Simulation summary

DFT (r2SCAN) predicts that SmY15O24 (C2) has a shear modulus of elasticity of 65 GPa and a modulus of elasticity in tension of 171 GPa.